Within HSE06 ΔSCF on r2SCAN+rVV10 geometries, an N atom (bonded to H and 2 Si, and to Si of the surface) of intact adsorbed SiMe3(NHSiMe3) on dehydrated a-SiO2 (strained, exposed Si sites, 1.4 free OH nm⁻²) (surface coverage 0.69 nm⁻²) (remark: not checked against measurements; one small patch, and a learned potential made the glass; the surface is metastable, as it has a lower form) is found to have a core-level N 1s binding-energy shift (relative to N bonded to H and 2 Si in gaseous SiMe3(NHSiMe3)) of 2.29 eV.